First-principles data

ZrGe2O6 in P-31m / WC / computed VBM–CBM gap 3.49 eV
AlIn₂PSb₂ in I4̄m2, no. 119 / PET-OMAD-S (machine-learned potential) / B_0 51 GPa
ordered MgSb₀.₅As₁.₅ in C2, no. 5 / PBEsol / computed VBM–CBM gap 0.79 eV
CdLiCs₂F₆ in I4/mmm, no. 139 / SevenNet-0 (machine-learned potential) / average volume per atom 17.7 Å3/atom